Computed values

Calculations on Cu_Hg in Hg₂RbF₅ (Immm, #71) (1 in 10) with r2SCAN meta-GGA yield a unit cell dimension a of 3.600 Å, a length of lattice vector b of 5.884 Å, a lattice parameter c of 11.94 Å, an average distance from the dopant site to its 7 nearest neighbors of 2.241 Å and a relative change in volume per atom of -1.262 %.

Calculations on neutral Hᵢ in InZr₂Mg (I4/mmm, #139) (32-atom cell) with r2SCAN meta-GGA yield a density of states within about 0.4 eV of the Fermi energy of 0.794 states/eV per atom.

With HSE06 hybrid DFT, we obtain for the CuNi₂Ru (11-20) surface (P-6m2, #187) (6.4 Å film) a work function φ of 4.48 eV.

With DFT (PBEsol), we obtain for Ga₂In₃N₅ (R3m, #160) a bulk elastic modulus of 150 GPa.

Calculations on the Ta₂ZrC₃ (010) surface (C2/c, #15) (4.8 Å film) with r2SCAN+rVV10+SOC yield a work function φ of 3.51 eV.

Calculations on Ca₄BaTe₃Se₂ (Cm, #8) with HSE06 hybrid DFT yield a heat of formation of -1.98 eV per atom.

With DFT (PBEsol), we obtain for the VGeSb (100) surface (P4/nmm, #129) (9.0 Å film) a net spin moment of 0.18 μ_B/atom.

With HSE06 hybrid DFT, we obtain for a (001) film of CrPd4 (about 8 Å thick, with Ta for the outermost Cr) a net spin moment of 0.45 μ_B/atom.